With ωB97M-V//ωB97X-D3(BJ), we obtain for the gas-phase dissociation PtMe3(OH)⁺ (rearranged) → PtMe2(OH) + CH3⁺ (remark: not checked against measurements) a dissociation energy at 0 K of 4.08 eV. Calculations on the gas-phase dissociation InMe(hfac)⁻ → In(hfac)⁻ + CH3 (hfac: hexafluoroacetylacetonato) with ωB97M-V//ωB97X-D3(BJ) (remark: not checked against measurements) yield a dissociation energy at 0 K of 1.46 eV. Calculations on the gas-phase dissociation WF5(SMe)⁻ → WF4(SMe)⁻ + F with ωB97M-V//ωB97X-D3(BJ) (remark: not checked against measurements; a ground state's spin is unsure) yield a dissociation energy at 0 K of 5.39 eV. Calculations on the gas-phase dissociation TiClBr3⁺ → TiBr3⁺ + Cl with ωB97M-V//ωB97X-D3(BJ) (remark: not checked against measurements) yield a dissociation energy at 0 K of 2.16 eV. Calculations on IrFCl$_2$⁺ → Cl⁺ + IrFCl in the gas phase with ωB97M-V//ωB97X-D3(BJ) (remark: not checked against measurements; a ground state's spin is unsure) yield a dissociation energy at 0 K of 5.47 eV. With ωB97M-V//ωB97X-D3(BJ), we obtain for the unimolecular decomposition MoCl$_4$⁻ → Cl + MoCl$_3$⁻ in vacuum (remark: not checked against measurements) a dissociation energy at 0 K of 3.71 eV. With ωB97M-V//ωB97X-D3(BJ), we obtain for GeHF⁺ → GeF⁺ + H (gas phase) (remark: not checked against measurements) a dissociation energy at 0 K of 0.49 eV. Calculations on the gas-phase dissociation PtOBr2⁺ → PtOBr⁺ + Br with ωB97M-V//ωB97X-D3(BJ) (remark: not checked against measurements) yield a dissociation energy at 0 K of 2.22 eV.